At the PET-MAD-S 1.6 (machine-learned potential) level, Y4Sc3InN8 (P2/m) shows a ΔEf of -1.79 eV atom⁻¹. At the PBE level, SnSi3CGe3 (Cm) shows a ΔEf of 0.26 eV atom⁻¹. According to PBE+U, BaNiAl4O8 (Imm2) has a ΔEf of -3.01 eV atom⁻¹. At the PBE level, scandium chromite (R3c) (ferromagnetic) shows a ΔEf of -2.73 eV atom⁻¹. According to AM05, a 2D sheet of Zr3SnS8 has a ΔEf of -1.17 eV atom⁻¹. According to PBE, Y2Sc3N5 (R-3m) (remark: doubtful: it includes the strain energy of another functional's geometry) has a ΔEf of -2.01 eV atom⁻¹. According to r2SCAN, MgZn3S2Se2 (P3m1) has a ΔEf of -1.08 eV atom⁻¹. According to PBEsol, Pb2InVO6 (P4/mmm) (remark: doubtful: it includes the strain energy of another functional's geometry) has a ΔEf of -1.59 eV atom⁻¹. According to PET-OMat-S (machine-learned potential), PbSi4C5 (R3m) has a ΔEf of 0.25 eV atom⁻¹. At the PBE level, Pb2Ti2N3F3 (Pmmm) shows a ΔEf of -1.39 eV atom⁻¹. At the PBE level, CoNiRh4S8 (F-43m) shows a ΔEf of -0.46 eV atom⁻¹. At the revPBE level, CoNi2Cu2 (R-3m) shows a ΔEf of 0.02 eV atom⁻¹.